* trigonal Sr2PdZn6 (space group P-3m1): r2SCAN meta-GGA Vzz at the Sr nucleus 0.76 ×10²¹ V/m², asymmetry parameter η of the Sr EFG tensor 0.00, magnitude of the Sr quadrupole coupling constant 5.64 MHz, highest nuclear quadrupole resonance frequency of strontium 0.940 MHz, Vzz at the Zn nucleus -2.73 ×10²¹ V/m², asymmetry parameter η of the Zn EFG tensor 0.69
* rhombohedral CaPt12B6 (space group R-3m): r2SCAN meta-GGA resistivity–mean free path product along the worst axis 28.4 ×10⁻¹⁶ Ω m²
* hexagonal Ba2Ca3Si7 (space group P-62m): r2SCAN meta-GGA electronic DOS at the Fermi energy 0.24 per eV per atom
* tetragonal NbO(PO4) (niobium oxide phosphate) (space group P4/n): GW (G₀W₀@r2SCAN) computed minimum direct energy gap 5.95 eV, VBM quasiparticle weight Z 0.77, quasiparticle renormalization factor Z at the CBM 0.79, computed band gap with SOC 5.71 eV, computed minimum direct band gap with spin-orbit coupling 5.96 eV
* monoclinic NiPd6Sb (space group C2/m): r2SCAN meta-GGA mean Bader atomic volume of nickel 11.5 Å^3, mean Bader atomic volume of palladium 15.5 Å^3, mean Bader atomic volume of antimony 16.7 Å^3
* orthorhombic LaIrAl2 (space group Cmcm): r2SCAN meta-GGA lightness (L*) 76, color coordinate a* 2, b* (CIELAB color) 4, metric chroma C*ab 5
* monoclinic BaPt2As2 (space group C2/m): r2SCAN meta-GGA average volume per atom 24.2 Å^3/atom
* tetragonal RbAlTe2 (space group I4/mcm): r2SCAN+rVV10 effective mass of electrons 0.38 m₀
* tetragonal Ca2Pd3AgSb4 (space group P-4m2): r2SCAN meta-GGA electronic DOS at the Fermi energy 0.31 per eV per atom
* Ag4SnF10 (space group I4/m): r2SCAN meta-GGA mean Bader atomic volume of silver 16.4 Å^3, mean Bader atomic volume of tin 9.4 Å^3, mean Bader atomic volume of fluorine 12.4 Å^3
* NaCa2LaSe4 (space group P2/m): r2SCAN+rVV10 mh* at 14° from [101] 0.66 m₀, mh* at 13° from [10−1] 1.5 m₀, effective hole mass parallel to b 1.8 m₀
* hexagonal Cr3Fe3SiAs2 (space group P-62m): r2SCAN meta-GGA mean net atomic charge of Cr from Bader analysis 0.86 e, mean net atomic charge of Fe from Bader analysis 0.07 e, mean net atomic charge of Si from Bader analysis -0.55 e, mean net atomic charge of As from Bader analysis -1.11 e
* La2Cu2Sn (space group Cmmm): r2SCAN meta-GGA Fermi-level DOS including spin-orbit effects 0.70 per eV per atom
* trigonal YHfIrO6 (space group P-31c): r2SCAN meta-GGA Vzz at the O nucleus 9.04 ×10²¹ V/m², asymmetry parameter η of the O EFG tensor 0.40, magnitude of the O quadrupole coupling constant 5.60 MHz, highest nuclear quadrupole resonance frequency of oxygen 1.63 MHz
* Li8CeS6 (space group R-3): r2SCAN shifted to the HSE06 gap computed absorption onset energy minus bandgap 0.28 eV, threshold energy for direct absorption of 10 per micrometer 2.97 eV, α_direct at λ = 589 nm 0.00 per μm, ideal solar conversion efficiency of a 0.5 micron thick PV cell without phonon-assisted absorption 6.5 %
* monoclinic CaZrFe2Si2C (space group Cm): r2SCAN meta-GGA Vzz at the Ca nucleus -0.26 ×10²¹ V/m², asymmetry parameter η of the Ca EFG tensor 0.58, magnitude of the Ca quadrupole coupling constant 0.254 MHz, highest nuclear quadrupole resonance frequency of calcium 0.052 MHz, Vzz at the Zr nucleus -2.66 ×10²¹ V/m², asymmetry parameter η of the Zr EFG tensor 0.64
* tetragonal Pd6BiSe2 (space group I4mm): r2SCAN meta-GGA ωp 3.52 eV, rms Fermi velocity ⟨v_F²⟩^(1/2) 3.75 ×10⁵ m/s, bulk resistivity × electron mean free path 15.9 ×10⁻¹⁶ Ω m², smallest principal plasma frequency 1.38 eV, plasma frequency along the direction where it is highest 4.20 eV, electrical resistivity times electron mean free path (ρ·λ) for transport along the best axis 11.4 ×10⁻¹⁶ Ω m²
* uklonskovite (NaMg(SO4)F·2H2O): r2SCAN meta-GGA Pugh's ductility index (B/G) 1.83, longitudinal wave velocity 5.76 km s⁻¹, S-wave velocity VS 3.24 km s⁻¹, average sound speed v_avg 3.61 km s⁻¹, Debye temperature 505 K, theoretical minimum κL 1.5 W/mK
* CdGeN2 (space group I-42d): r2SCAN meta-GGA energy offset between the first and second valence bands 0.22 eV
* monoclinic C4H8MoNO3S2 (space group P2_1): r2SCAN+rVV10 minimum N–H interatomic distance 1.02 Å, minimum H–C interatomic distance 1.09 Å, minimum C–O interatomic distance 1.21 Å, minimum Mo–O interatomic distance 1.68 Å, minimum C–S interatomic distance 1.82 Å, minimum Mo–S interatomic distance 2.30 Å
* tetragonal Zr3Co2Ru (space group P4/mmm): r2SCAN meta-GGA mean ε2 over 800–2500 nm (interband only, no Drude term) 23
* tetragonal Ti2WSi2 (space group P4/mbm): r2SCAN meta-GGA 3d-projected electron count per Ti site in the occupied bands 3.0, occupied Ti 3d band center relative to the Fermi level -2.32 eV, 5d-projected electron count per W site in the occupied bands 5.2, occupied W 5d band center relative to the Fermi level -2.44 eV, 3p-projected electron count per Si site in the occupied bands 3.0, occupied Si 3p band center relative to the Fermi level -3.99 eV
* tetragonal La2Ir4InGe3 (space group P-4m2): r2SCAN meta-GGA average volume per atom 19.4 Å^3/atom
* monoclinic Sc8Ni2Rh (space group C2/m): r2SCAN meta-GGA elastic stiffness C46 6.9 GPa